Computed values

At the harmonic transition-state theory on r2SCAN+rVV10//rev-vdW-DF2 level, the reaction of adsorbed TaNBr<sub>3</sub> with adsorbed H to form adsorbed TaNBr<sub>2</sub> and HBr on the N-terminated (10-11) surface of ε-TaN (remark: the same calculation in rev-vdW-DF2 missed its lab check on barriers; only an estimate, as no saddle converged) shows a log10 of the forward rate constant in s⁻¹ (200 °C, per site at unit coverages) of -12.3, a log10 of the forward rate constant in s⁻¹ (300 °C, per site at unit coverages) of -7.7, a log10 of the forward rate constant in s⁻¹ (400 °C, per site at unit coverages) of -4.5 and a log10 of the backward rate constant in s⁻¹ (300 °C, per site at unit coverages) of 10.4.
At the HSE06 level, N replacing O (NO) in ferroelectric orthorhombic hafnium oxide (most stable configuration of each charge state) (remark: the supercell may bias an open shell's anisotropy; its two charges lie on unlike sites or axes; not checked against measurements) shows a transition level above the valence band top at a hydrostatic volume change of -1.5% (0/-1) of 1.953 eV, a transition level above the valence band top at a hydrostatic volume change of +1.5% (0/-1) of 1.919 eV, a transition level above the valence band top at -2% biaxial strain in the (001) plane (0/-1) of 1.941 eV, a transition level above the valence band top at +2% biaxial strain in the (001) plane (0/-1) of 1.925 eV, a transition level above the valence band top at -1% strain under uniaxial stress along [100] (0/-1) of 1.917 eV and a transition level above the valence band top at +1% strain under uniaxial stress along [100] (0/-1) of 1.951 eV.
According to r2SCAN, an H atom (neighbours Zn at 1.94 Å (which has 4 O), In at 2.17 Å (5 O); nearest O at 2.21 and 2.25 Å) with the most spin in its sphere at interstitial H (charge 0; as H on metal; nearest metals Zn at 1.9 Å, In at 2.2 Å, Ga at 2.2 Å, Ga at 3.1 Å and Ga at 3.3 Å) in amorphous phase of In-Ga-Zn-O with 1:3:2 cation stoichiometry (remark: a learned potential made the glass; the structure isn't a minimum in HSE06; this form is never the stable one in HSE06) has an isotropic ¹H hyperfine coupling of 1025 MHz, a principal ¹H hyperfine value (smallest in size) of 1021 MHz, a principal ¹H hyperfine value (middle in size) of 1026 MHz and a principal ¹H hyperfine value (largest in size) of 1028 MHz.
According to transition-state theory on r2SCAN+rVV10, MoCl5 adsorbed on low-cristobalite SiO<sub>2</sub>(101) carrying 4.9 surface-bound NH<sub>2</sub> species per nm² (lateral cell area: 1.63 nm²) (remark: not checked against measurements; the slab has a lower form; the surface is metastable, as it has a lower form) has a Arrhenius activation energy of molecular desorption (250 °C) of 1.48 eV, a log10 of the prefactor of molecular desorption in s⁻¹ (250 °C) of 18.2, a log10 of the rate constant of molecular desorption in s⁻¹ (150 °C) of 0.5, a log10 of the rate constant of molecular desorption in s⁻¹ (250 °C) of 3.9, a log10 of the rate constant of molecular desorption in s⁻¹ (350 °C) of 6.2 and a log10 of the rate constant of molecular desorption in s⁻¹ (450 °C) of 7.8.